BEEF-vdW predicts that the (100) surface of CdVO3 [Pnma] (7.1 Å slab) has a net magnetic moment of 0.20 μB/atom.